{"compound": "AuGa₂", "space_group": "P3̄m1", "method": "PBEsol", "remark": "doubtful", "average v_F [10⁵ m/s]": 10.83}